{"formula": "Ba3Zn2Ga3", "sg": "Cmcm", "xc": "DFT (r2SCAN)", "Re εr at 633 nm wavelength": 1.7, "imaginary part of the dielectric constant at a wavelength of 633 nm": 17}